First-principles data

rutile GeO2 (space group P42/mnm), Cr migration by the interstitial mechanism, path: the lowest for long-range travel along one line, charge +3
functional: PBEsol
remark: a rival form or path lies close; not checked against measurements
activation volume for migration (positive when the barrier increases with pressure): 1.1 Å³

a shorted capacitor of polar (Pca21) Hf0.5Zr0.5O2 (001) between Ti-ended TiN(111) electrodes, 8 cation planes thick, ordered alloy, rock-salt TiN strained to fit the film, abrupt single-domain model, polarization counted from cubic fluorite, with 1 O added for each outermost cation at its top interface, polarized away from the top interface
functional: LDA on r2SCAN+rVV10 geometries
remark: the same calculation in HSE06 missed its lab check; the film became distorted at an interface
electron barrier Φ_e at the interface with positive bound polarization charge: 0.26 eV

tungsten (110) surface, bare before adsorption, with 4.7 × 10¹⁴ I atoms/cm² adsorbed, reaction 1/2 I2(g) → I(surface), 0.85 nm² surface cell
functional: RPBE//r2SCAN+rVV10
remark: r2SCAN+rVV10 missed its lab check
mean reaction energy between zero coverage and this coverage: -1.90 eV
coverage-averaged reaction energy, 3.5 nm⁻² → this coverage: -1.82 eV

wurtzite AlN (space group P63mc), Ca on Al's site next to Hf on Al's site, in its lowest form at each charge
functional: r2SCAN
remark: not checked against measurements
charge-state -1 relaxation volume, Fermi level pinned to the valence band edge: 21.8 Å³
defect relaxation volume in charge state -1 at E_F = E_CBM: 15.1 Å³
slope of defect formation energy vs. (001) biaxial tensile strain, charge state -1, Fermi level at VBM: -623 meV/%
strain derivative of the defect formation energy for uniaxial stress along [100] (tensile strain positive), charge state -1, E_F at the VBM, minimum over defect orientations: -226 meV/%
max. dE_f/dε over orientations (uniaxial stress ∥ [100], tensile ε > 0, q = -1, E_F = E_VBM): -214 meV/%

SiO₂ layer on the (11̄00) surface of GaN, N vacancy with added 2 H (charge 0; spin moment 1 μB; 0.3 Å into the amorphous SiO2 from the interface; nearest its centre are O at 1.5 Å, H at 1.7 Å and H at 2.2 Å) in a stack
functional: PBEsol on HSE06 geometries
remark: atoms' shifts narrowly missed their lab check; one small model of the interface; atoms move off their sites; a lower structure may be missing
initial-state O 1s XPS shift produced by the defect at a single atomic site 1.5 Å from its center: 1.26 eV
initial-state Si 2p XPS shift produced by the defect at a single atomic site 2.3 Å from its center: -0.36 eV
initial-state Ga 2p XPS shift produced by the defect at a single atomic site 2.3 Å from its center: -0.13 eV
defect-induced O 1s core-level binding energy shift (initial-state approximation, single atom at 2.6 Å from the defect centre, lower-valued of 2 groups there): -0.08 eV
initial-state O 1s core-level shift (CLS) in binding energy due to the defect for a single atom at 2.6 Å from its centre (higher in value of 2 inequivalent sites there): 0.10 eV
defect-induced Ga 2p core-level binding energy shift (initial-state approximation, single atom at 2.8 Å from the defect centre, lower-valued of 2 groups there): -0.25 eV

pristine TiC(100), ordered monolayer of the carboxylic acid C9H18O2 (R-COOH → RCOO* + ½ H2, R = octyl), 1-molecule cell, 5.36 molecules/nm²
functional: rev-vdW-DF2
number of gauche defects in the tails: 0 per cell
average number of molecule–surface bonds: 2 per molecule
average O(molecule)–Ti(surface) bond distance: 2.06 Å

wurtzite GaN (space group P63mc), Pb on Ga's site, charge 0, spin 1/2, about C3v symmetry
functional: PBEsol on HSE06 geometries
N↑ − N↓ summed over all Ga atoms: 0.06 electrons
N↑ − N↓ summed over all N atoms: 0.76 electrons
N↑ − N↓ summed over all Pb atoms: 0.18 electrons

hydroxylated h-La₂O₃(0001) slab carrying 10.0 OH groups per nm², band of the symmetric La-O stretch of OH bonded to Hf and two La (mixed with the antisymmetric La-O stretch of O bonded to Hf and three La; skeletal bend at Hf bonded to two Cl and four O; one mode per cell) at the reacting site after the step O-HfCl3* + H2O → O-HfCl2(OH)* + HCl (earlier: HfCl4 binds at O-H and loses Cl as HCl), cell area 1.2 nm²
functional: rev-vdW-DF2
remark: not checked against measurements; one of several forms of this termination; the product may have lower forms; less sure, as it couples to atoms that were held
out-of-plane IR intensity per cell: 13 km/mol

silicon vacancy (V_Si) in the vicinity of the Si(001)-Al₂O₃ interface, 3.0 Å into the Si from interface 2, the lower (001) face of Si against Al2O3, at a site bonded to 4 Si
functional: TASK
remark: one site in one model; includes a wider rearrangement of the stack; a broken-symmetry spin state; the same calculation in HSE06 missed its lab check
effective U for charge state -1: 0.25 eV

gallium arsenide GaAs, zinc atom occupying a gallium lattice site neighboring gallium on the arsenic site, lowest-energy configuration for each charge state
functional: HSE06
remark: the spin is unsure
formation energy change ΔE_form at the VBM for defect charge +1 and a -1.5% hydrostatic change in cell volume: 69 meV
formation energy change ΔE_form at the VBM for defect charge +1 and a +1.5% hydrostatic change in cell volume: -74 meV
E_form(ε = -1%) − E_form(ε = 0), uniaxial σ ∥ [110], q = +1, E_F = E_V, lowest-energy orientation: 62 meV
E_form(ε = +1%) − E_form(ε = 0), uniaxial σ ∥ [110], q = +1, E_F = E_V, lowest-energy orientation: -11 meV

bilayer model 2 of a-SiO₂ on top of a-InGaZnO₄, Cu on Ga's site with added H (charge 0; spin moment 1 μB; 3.6 Å into the amorphous InGaZnO4 from the interface; nearest its centre are O at 1.1 Å, O at 1.8 Å and Ga at 2.0 Å) in a stack
functional: PBEsol on HSE06 geometries
remark: atoms' shifts narrowly missed their lab check; one small model of the interface; a lower structure may be missing
initial-state O 1s XPS shift produced by the defect at a single atomic site 2.7 Å from its center: -0.26 eV
initial-state O 1s XPS shift produced by the defect at a single atomic site 3.2 Å from its center: -0.34 eV
initial-state O 1s XPS shift produced by the defect at a single atomic site 3.4 Å from its center: 0.16 eV
initial-state O 1s XPS shift produced by the defect at a single atomic site 3.6 Å from its center: 0.17 eV
initial-state Ga 2p XPS shift produced by the defect at a single atomic site 3.6 Å from its center: 0.20 eV
initial-state O 1s XPS shift produced by the defect at a single atomic site 3.7 Å from its center: 0.23 eV

molybdenum silicide Mo₃Si (space group Pm3̄n, cubic), aluminum atom occupying a molybdenum lattice site
functional: PBEsol on r2SCAN geometries
remark: not checked against measurements
defect formation energy of dissolved Al, chemical potentials fixed by bulk Al and bulk Mo: 0.98 eV